Calculations on Rh(111) with one Rh atom 2.2 Å below the surface replaced by S with rev-vdW-DF2 (remark: this method missed its lab check on pure metals) yield a ΔE for host + H2S(g) → host with S replacing one Rh + H2(g) + Rh(s) of 0.71 eV and a solute segregation energy (zero at the corresponding site 4.3 Å deep, negative where this site is more stable) of -0.31 eV.
Calculations on W substituting for Ti in amorphous Ti47N33O20 (averaged over sites) with RPBE on r2SCAN geometries (remark: not checked against measurements; a learned potential made the glass) yield a substitution energy with bulk W and bulk Ti as reference states of 2.76 eV.
With RPBE on rescaled rev-vdW-DF2 geometries, we obtain for the O_Nb defect 1.2 Å beneath the Si-terminated (10-12) surface of NbSi2 (O moves off-site on relaxation) (remark: the same calculation in rev-vdW-DF2 missed its lab check on pure metals) a ΔE for host + H2O(g) → host with O replacing one Nb + H2(g) + Nb(s) of 1.90 eV and a solute segregation energy (zero at the corresponding site 4.1 Å deep, negative where this site is more stable) of -2.60 eV.
With r2SCAN+rVV10 on rescaled rev-vdW-DF2 geometries, we obtain for the O_Ru defect 1.3 Å beneath the Al-terminated (100) surface of RuAl (O moves off-site on relaxation) (remark: the same calculation in rev-vdW-DF2 missed its lab check on pure metals) a ΔE for host + H2O(g) → host with O replacing one Ru + H2(g) + Ru(s) of -0.13 eV and a solute segregation energy (zero at the corresponding site 4.3 Å deep, negative where this site is more stable) of -2.46 eV.
Calculations on Al in place of one Ni atom 1.7 Å below the ferromagnetic Ni(100) surface with rev-vdW-DF2 (remark: this method missed its lab check on pure metals) yield a substitution energy of Al for Ni relative to solid Al and ferromagnetic bulk Ni of -1.57 eV and a solute segregation energy (zero at the corresponding site 5.2 Å deep, negative where this site is more stable) of 0.03 eV.
Calculations on Ge substituting for one Si atom in the outermost atomic layer of Si-terminated TaSi2(10-12) with RPBE on rescaled rev-vdW-DF2 geometries (remark: the same calculation in rev-vdW-DF2 missed its lab check on pure metals) yield a Ge_Si defect formation energy with chemical potentials from solid Ge and solid Si of -0.13 eV and a solute segregation energy (zero at the corresponding site 4.2 Å deep, negative where this site is more stable) of -0.67 eV.
With RPBE on rescaled rev-vdW-DF2 geometries, we obtain for substitutional Mg at the Co site 0.1 Å below the Co/Si-terminated CoSi(100) surface (Mg moves off-site on relaxation) (remark: the same calculation in rev-vdW-DF2 missed its lab check on pure metals; the clean slab may be magnetic) a substitution energy of Mg for Co relative to solid Mg and ferromagnetic bulk Co of 0.39 eV.
With RPBE on rescaled rev-vdW-DF2 geometries, we obtain for Al in place of one Ni atom 2.1 Å below the Al/Ni-terminated NiAl(110) surface (remark: the same calculation in rev-vdW-DF2 missed its lab check on pure metals) a substitution energy of Al for Ni relative to solid Al and ferromagnetic bulk Ni of 1.24 eV and a solute segregation energy (zero at the corresponding site 4.2 Å deep, negative where this site is more stable) of -0.38 eV.